First-principles data

amorphous SiO2 surface with an OH density of 4.1 nm⁻², reaction O-H* + HfCp2Me2 → O-Hf(C5H5)2Me* + CH4 (HfCp2Me2 = bis(cyclopentadienyl)dimethylhafnium) at a full inhibitor layer of acetic acid (bound by AcOH + OH* → C2H3O2* + H2O; 3.4 per nm²), less one molecule per cell,, 1.45 nm² cell, gas at 10 Pa by transition-state theory on r2SCAN+rVV10 (remark: not checked against measurements; one patch of a glass that a learned potential made; the slab has a lower form; with estimated vibrations) -> log10 of net reaction events per site per second at 150 °C, disregarding competing reactions -1.4, log10 of net reaction events per site per second at 250 °C, disregarding competing reactions -1.4, log10 of net reaction events per site per second at 350 °C, disregarding competing reactions -1.5